V3Co4Ge4 in Immm by r²SCAN => density 7.981 g/cm3, mean nearest-neighbor separation 2.356 Å, cell parameter a 3.647 Å, cell length b 6.441 Å, cell parameter along the c axis 12.03 Å, average distance from the V site to its first coordination shell 2.686 Å
sodium scandium manganese oxide Na2ScMnO4 in P2/m, No. 10 by r²SCAN => density 3.928 g/cm3, mean nearest-neighbor separation 2.091 Å, cell parameter a 5.241 Å, cell length b 3.159 Å, cell parameter along the c axis 5.611 Å, lattice angle β of the conventional cell 107.2 deg
Co-Pt-Ag-Al compound CoPtAgAl3 in I4/mmm, No. 139 by r²SCAN => density 8.631 g/cm3, mean nearest-neighbor separation 2.577 Å, cell parameter a 4.156 Å, cell parameter along the c axis 19.73 Å, average distance from the Pt site to its 8 nearest neighbors 2.570 Å
L12 PdCu3, uniaxially strained by +1.5% along [110] by r²SCAN => density 9.877 g/cm3, mean nearest-neighbor separation 2.597 Å, shortest Pd–neighbor distance in the first coordination shell 2.597 Å, largest Pd–ligand distance in the first coordination shell 2.639 Å, avg. transverse strain εT -0.515 %
iron ruthenium oxide FeRuO4 in Imm2, No. 44 by GGA-PBEsol => density 6.470 g/cm3, mean nearest-neighbor separation 1.875 Å, cell parameter a 6.191 Å, cell length b 6.192 Å, cell parameter along the c axis 5.916 Å, average distance from the Ru site to its 6 nearest neighbors 1.932 Å
barium strontium hafnium sulfide BaSrHfS4 in P21/m, No. 11 by HSE => density 4.302 g/cm3, mean nearest-neighbor separation 2.563 Å, cell parameter a 7.120 Å, cell length b 7.017 Å, cell parameter along the c axis 8.630 Å, lattice angle β of the conventional cell 107.8 deg
yttrium zinc tin nitride Y2ZnSnN4 in Pm, No. 6 by GGA-PBEsol => density 5.589 g/cm3, mean nearest-neighbor separation 2.132 Å, cell parameter a 4.722 Å, cell length b 3.731 Å, cell parameter along the c axis 7.049 Å, lattice angle β of the conventional cell 90.82 deg
Ti-Ni-In compound Ti2Ni2In in P4/mbm, No. 127 by r²SCAN => density 7.379 g/cm3, mean nearest-neighbor separation 2.557 Å, cell parameter a 6.939 Å, cell parameter along the c axis 3.065 Å, average distance from the Ni site to its 11 nearest neighbors 2.672 Å
Ta-Ti-Mo compound Ta2TiMo5 in I4/mmm, No. 139 by r²SCAN => density 11.46 g/cm3, mean nearest-neighbor separation 2.744 Å, cell parameter a 4.505 Å, cell parameter along the c axis 12.70 Å, average distance from the Ti site to its 8 nearest neighbors 2.741 Å
Cs3RbNa2BiAs in P3m1, No. 156 by r²SCAN => density 3.905 g/cm3, mean nearest-neighbor separation 3.553 Å, cell parameter a 5.680 Å, cell parameter along the c axis 12.39 Å, average distance from the Na site to its first coordination shell 3.531 Å
CsRbBr2F4 in R-3m, No. 166 by HSE => density 3.985 g/cm3, mean nearest-neighbor separation 2.201 Å, cell parameter a 5.778 Å, cell parameter along the c axis 19.64 Å, average distance from the F site to its first coordination shell 1.950 Å
strontium hafnium nickel oxide Sr2HfNiO6 in P4/mmm, No. 123, P4/mmm configuration, 33% heteroatomic pairs by r²SCAN => density 6.739 g/cm3, mean nearest-neighbor separation 2.088 Å
barium platinum boride BaPt3B in P4mm, No. 99 by r²SCAN => density 13.88 g/cm3, mean nearest-neighbor separation 2.360 Å, cell parameter a 4.119 Å, cell parameter along the c axis 5.172 Å, average distance from the Ba site to its 16 nearest neighbors 3.225 Å
RhPt3Cu2Al3 in Pmm2 by r²SCAN => density 10.27 g/cm3, mean nearest-neighbor separation 2.459 Å, cell parameter a 4.136 Å, cell length b 4.251 Å, cell parameter along the c axis 8.243 Å, average distance from the Rh site to its 10 nearest neighbors 2.579 Å
Co-Ag-Sn compound CoAgSn2 in P-3m1, No. 164 by r²SCAN => density 8.550 g/cm3, mean nearest-neighbor separation 2.618 Å, cell parameter a 4.094 Å, cell parameter along the c axis 5.409 Å, average distance from the Ag site to its 8 nearest neighbors 2.838 Å
La-Rh-Ga compound La3Rh4Ga4 in Immm, No. 71 by r²SCAN => density 7.999 g/cm3, mean nearest-neighbor separation 2.676 Å, cell parameter a 4.250 Å, cell length b 4.377 Å, cell parameter along the c axis 24.71 Å, average distance from the Ga site to its first coordination shell 2.494 Å
BaSrAg2PSb in Imm2, No. 44 by r²SCAN => density 5.941 g/cm3, mean nearest-neighbor separation 2.915 Å, cell parameter a 4.657 Å, cell length b 17.65 Å, cell parameter along the c axis 8.072 Å, average distance from the P site to its 3 nearest neighbors 2.690 Å
chromium cobalt nickel nitride CrCo2NiN in P4/mmm, No. 123 by GGA-PBEsol => density 8.038 g/cm3, mean nearest-neighbor separation 1.991 Å, cell parameter a 3.666 Å, cell parameter along the c axis 3.729 Å, average distance from the Ni site to its 12 nearest neighbors 2.607 Å
WSe3 in P4/mbm by GGA-PBEsol => density 4.945 g/cm3, mean nearest-neighbor separation 2.297 Å, cell parameter a 11.97 Å, cell parameter along the c axis 3.943 Å, average distance from the Se site to its first coordination shell 2.842 Å
vanadium zinc oxide V2ZnO in Cmcm, No. 63 by r²SCAN => density 6.869 g/cm3, mean nearest-neighbor separation 2.139 Å, cell parameter a 2.623 Å, cell length b 16.66 Å, cell parameter along the c axis 4.057 Å, average distance from the V site to its first coordination shell 2.073 Å
CsVSe2 in C2/c, spins alternating (010) planes by GGA-PBEsol => density 4.460 g/cm3, mean nearest-neighbor separation 2.676 Å
RhFeBi2O8 in Cmmm by r²SCAN => density 7.980 g/cm3, mean nearest-neighbor separation 2.025 Å, cell parameter a 6.638 Å, cell length b 6.725 Å, cell parameter along the c axis 6.569 Å, average distance from the Rh site to its 6 nearest neighbors 2.023 Å
Bi2As2Se3Te3 in R3m, No. 160 by r2SCAN+rVV10 => density 6.883 g/cm3, mean nearest-neighbor separation 2.865 Å, cell parameter a 4.094 Å, cell parameter along the c axis 59.23 Å, average distance from the As site to its 6 nearest neighbors 2.846 Å
W-Pt-Ni compound W3Pt2Ni in P4/mmm, No. 123 by r²SCAN => density 19.05 g/cm3, mean nearest-neighbor separation 2.662 Å, cell parameter a 2.701 Å, cell parameter along the c axis 11.95 Å, average distance from the Pt site to its 12 nearest neighbors 2.788 Å
In2Ga3N2Sb3 in R3m, No. 160 by r²SCAN => density 5.913 g/cm3, mean nearest-neighbor separation 2.361 Å, cell parameter a 4.000 Å, cell parameter along the c axis 50.58 Å, average distance from the N site to its 4 nearest neighbors 2.281 Å
Ni-Sn compound NiSn2 in Fmmm, No. 69 by GGA-PBEsol => density 8.874 g/cm3, mean nearest-neighbor separation 2.734 Å, cell parameter a 5.496 Å, cell length b 8.952 Å, cell parameter along the c axis 9.009 Å, average distance from the Ni site to its 10 nearest neighbors 2.738 Å
V5Ru4Ni in P4/mmm by r²SCAN => density 9.124 g/cm3, mean nearest-neighbor separation 2.558 Å, cell parameter a 3.024 Å, cell parameter along the c axis 14.28 Å, average distance from the Ni site to its 14 nearest neighbors 2.668 Å
TiW2Mo4Al in R3m, R3m order with 50% unlike pairs by r²SCAN => density 10.97 g/cm3, mean nearest-neighbor separation 2.696 Å
6H-SiC in P63mc, started as P63mc (form 1) by r²SCAN => density 3.222 g/cm3, mean nearest-neighbor separation 1.885 Å, cell parameter a 3.078 Å, cell parameter along the c axis 15.11 Å, smallest separation between any silicon atom and another atom 1.884 Å [experiment: density 3.2 g/cm³ (α (6H)), a = 3.081, c = 15.117 Å (6H, 297 K, Debye-Scherrer)]
Ni4BiSn2Sb in I4/mmm by r²SCAN => density 9.120 g/cm3, mean nearest-neighbor separation 2.600 Å, cell parameter a 5.259 Å, cell parameter along the c axis 10.57 Å, average distance from the Bi site to its 6 nearest neighbors 2.666 Å
Ti2CuAl2 in R3m by GGA-PBEsol => density 4.583 g/cm3, mean nearest-neighbor separation 2.685 Å, cell parameter a 2.856 Å, average distance from the Cu site to its 6 nearest neighbors 2.634 Å
ordered SnS0.5Se1.5 in C2/m, No. 12, C2/m configuration, 39% heteroatomic pairs by r2SCAN+D3(BJ) => density 4.366 g/cm3, mean nearest-neighbor separation 2.487 Å, cell parameter a 11.23 Å, cell length b 6.600 Å, cell parameter along the c axis 11.02 Å, lattice angle β of the conventional cell 109.5 deg